First-principles data

Within r2SCAN, a Zn atom (bonded to 4 O; 3.98 Å from the defect) at an O vacancy holding one H (charge +1; as H on metal; the missing O was bonded to 1 In, 1 Ga and 1 Zn; nearest metals Zn at 2.0 Å, Ga at 2.0 Å, In at 2.5 Å, Ga at 2.7 Å and Ga at 3.1 Å) in amorphous InGaZnO4 (remark: such values missed their lab check; a learned potential made the glass) is found to have a ⁶⁷Zn quadrupole coupling constant (C_Q) of 19.9 MHz and a quadrupolar asymmetry of 0.41.